r2SCAN+rVV10 run on a shorted capacitor of polar (Pca21) HfO2 (111) between N-ended VN(111) electrodes, 6 cation planes thick, rock-salt VN strained to fit the film, abrupt single-domain model, polarization counted from cubic fluorite (remark: not checked against measurements; the electrode is strained by up to 7.3%; an electrode reconstructed; sensitive to the k-mesh; sensitive to spin) finished: D at the film center = 34.9 μC cm⁻²
r2SCAN+rVV10 run on P4mm PbTiO₃(001) ferroelectric capacitor with RuO₂-terminated SrRuO₃(001) top and bottom electrodes in short circuit, 17 cation planes with PbO outermost, ε_biaxial = -2%, SrRuO₃ (Pm-3m perovskite) strained to the film's in-plane cell, sharp-interface monodomain model (remark: not checked against measurements; sensitive to spin; carriers spilled into the film in r2SCAN+rVV10, so barriers and fields reflect a pinned band edge, not the interface) finished: D at the film center = 91.5 μC cm⁻²
r2SCAN+rVV10 run on short-circuited Ru(0001)/wurtzite AlN(0001)/Ru(0001) capacitor, 10 cation planes thick, hcp Ru strained to fit the film, abrupt single-domain model (remark: not checked against measurements; sensitive to the k-mesh) finished: D at the film center = 135.9 μC cm⁻²